DFT results

| crystal | method | remark | thermochemical threshold energy at 0 K [eV] |
|---|---|---|---|
| reaction SnF₄(C₂H₄)(g) + e⁻ → SnF₄⁻(g) + C₂H₄(g) | ωB97M-V//ωB97X-D3(BJ) | not checked against measurements | -2.11 |